Computed values

Within r2SCAN meta-GGA, Ga3Al4As4Sb3 (space group R3m) (remark: doubtful) is found to have a me* of 0.26 m_0. Mg2Cd3S3Se2 (space group R3m) was studied in SOGGA, where its me* equals 0.14 m_0. Within vdW-DF2, orthorhombic TiWO₅ (titanium tungsten oxide) (space group Pmc2₁, orthorhombic) (uniaxial strain ε = +1.5% along [100]) is found to have a me* of 1.01 m_0. Within DFT (PBEsol), rhombohedral Ga₃Al₅P₇As (space group R3m, rhombohedral) (biaxially strained by -0.75% in the (0001) plane) is found to have a me* of 0.34 m_0.